DFT results

- CoTiGe (space group P31m): DFT (r2SCAN) DOS within ~0.4 eV of EF 0.625 states/eV per atom, DOS spin polarization near EF 9.35 %, maximum local spin moment 0.492 Bohr magnetons
- GaRhFeZr (space group F4̄3m): LAK DOS within ~0.4 eV of EF 0.155 states/eV per atom